DFT results

SmAgO2 in R-3m | HSEsol (remark: 4f levels left out) | calculated least direct gap: 4.10 eV | calculated band gap with spin-orbit coupling: 3.89 eV
CaPb3Se4 in Cmmm | hybrid DFT (HSE06) | calculated least direct gap: 1.00 eV | calculated band gap with spin-orbit coupling: 0.24 eV
Ba3ZnO4 in Cmc2_1 | DFT (r2SCAN) | calculated least direct gap: 3.23 eV
Mn3PaO6 in P1 | hybrid DFT (HSE06) | calculated least direct gap: 3.37 eV | calculated band gap with spin-orbit coupling: 2.40 eV
half-Heusler TiPtGe in F-43m | hybrid DFT (HSE06) | calculated least direct gap: 2.55 eV | calculated band gap with spin-orbit coupling: 1.52 eV
Ba2Pb3O8 in C2/m | hybrid DFT (HSE06) | calculated least direct gap: 2.71 eV
Mg2NiWO6 in R3 | r2SCAN+U+rVV10 | calculated least direct gap: 3.28 eV
SrSe3 in Aea2 | hybrid DFT (HSE06) | calculated least direct gap: 1.09 eV